Simulation summary

According to DFT (r2SCAN), Co<sub>6</sub>Pd<sub>2</sub>FeNi (space group Amm2, No. 38) has a net magnetic moment μ of 1.51 μB per atom.